Simulation summary

Compound; System; Functional; Remark; Result
GaAlAs2 (P-4m2) with Zn on 6.25% of the Ga sites (6.8×10²⁰ cm⁻³); ordered alloy, periodic array of neutral dopants, at the undoped r2SCAN lattice, no spin-orbit coupling; r²SCAN; the same calculation in HSE06 missed its lab check; "calculated change in the band gap (undoped host with as many holes in jellium) 0.013 eV; rise of the absorption edge (undoped host with as many holes in jellium) 0.275 eV; optical effective mass (undoped host with as many holes in jellium) 0.486 m_e; unscreened plasma energy (undoped host with as many holes in jellium) 1.39 eV"
N₂H₄* dissociation into NH₂NH* + H* on the Mo(321) surface at an acac coverage of 1.8 nm⁻²; 1.67 nm² cell, acac: acetylacetonate; r2SCAN+rVV10//rev-vdW-DF2; "not checked against measurements; the layer has a lower arrangement that the search missed"; reaction energy (each species adsorbed separately) -1.44 eV
H2 adsorbed on Ru(10-15) precovered with 2.4 Me-amd per nm²; 1.69 nm² cell, Me-amd: N,N'-dimethylacetamidinate; rev-vdW-DF2; "an adsorbed state may be short-lived; it may split as it lands"; "net Bader charge on the adsorbate -0.10 e; work function change on adsorption -0.02 eV; highest harmonic wavenumber of the adsorbate 1991 cm-1"
indium gallium oxide (amorphous, 1 In per 5 Ga); "O atom (bonded to 3 Ga; to 1 In and 2 Ga without the defect; 3.76 Å from the defect) at an O vacancy with two H 4.0 and 5.8 Å away (charge +2; as one H on metal and a hydroxyl; the missing O was bonded to 3 Ga; the metals nearest to the vacant site are Ga at 2.1 Å, Ga at 2.2 Å, Ga at 2.6 Å, Ga at 2.8 Å and Ga at 3.0 Å)"; HSE06 on r2SCAN geometries; "such values missed their lab check; a learned potential made the glass; includes a lasting rearrangement of the glass"; quadrupole coupling C_Q of ¹⁷O 6.06 MHz